{"formula": "ZnRh₈", "sg": "I4/mmm", "xc": "DFT (r2SCAN)", "Vzz at the Zn nucleus [×10²¹ V/m²]": 0.14, "ηQ(Zn)": 0.00, "magnitude of CQ(Zn) [MHz]": 0.416, "Zn NQR frequency ν_NQR (highest line) [MHz]": 0.125}
{"formula": "Al₂CoTa₆", "sg": "P6̄2m", "xc": "DFT (r2SCAN)", "Vzz at the Co nucleus [×10²¹ V/m²]": 4.08, "ηQ(Co)": 0.00, "magnitude of CQ(Co) [MHz]": 41.5, "Co NQR frequency ν_NQR (highest line) [MHz]": 8.89, "Vzz at the Al nucleus [×10²¹ V/m²]": 2.15, "ηQ(Al)": 0.00}
{"formula": "CaRa₂C₆O₆N₆", "sg": "R3̄", "xc": "DFT (r2SCAN)", "Vzz at the C nucleus [×10²¹ V/m²]": 3.08, "ηQ(C)": 0.17, "Vzz at the O nucleus [×10²¹ V/m²]": 12.2, "ηQ(O)": 0.94, "magnitude of CQ(O) [MHz]": 7.55, "O NQR frequency ν_NQR (highest line) [MHz]": 2.02}
{"formula": "LiMg2AtO6", "sg": "R3", "xc": "DFT (r2SCAN)", "Vzz at the Li nucleus [×10²¹ V/m²]": 0.116, "ηQ(Li)": 0.00, "magnitude of CQ(Li) [MHz]": 0.112, "Li NQR frequency ν_NQR (highest line) [MHz]": 0.056, "Vzz at the At nucleus [×10²¹ V/m²]": -0.107, "ηQ(At)": 0.00}
{"formula": "K₅AtCl₄", "sg": "R3̄m", "xc": "r²SCAN+rVV10", "Vzz at the At nucleus [×10²¹ V/m²]": 24.4, "ηQ(At)": 0.00}
{"formula": "ScNiIO₆", "sg": "P3̄1c", "xc": "DFT (r2SCAN)", "Vzz at the O nucleus [×10²¹ V/m²]": 14.5, "ηQ(O)": 0.45, "magnitude of CQ(O) [MHz]": 9.00, "O NQR frequency ν_NQR (highest line) [MHz]": 2.60}
{"formula": "FeRh2Ir", "sg": "I-4m2", "xc": "DFT (r2SCAN)", "Vzz at the Fe nucleus [×10²¹ V/m²]": -1.67, "ηQ(Fe)": 0.03}
{"formula": "GaHfRh₂", "sg": "P4/mmm", "xc": "DFT (r2SCAN)", "Vzz at the Ga nucleus [×10²¹ V/m²]": 2.71, "ηQ(Ga)": 0.00, "magnitude of CQ(Ga) [MHz]": 11.2, "Ga NQR frequency ν_NQR (highest line) [MHz]": 5.61}